Simulation summary

* monoclinic AlP$_2$RbS$_7$ (No. 5): HSE06 calculated min. direct gap 3.68 eV, calculated band gap including spin-orbit coupling 3.68 eV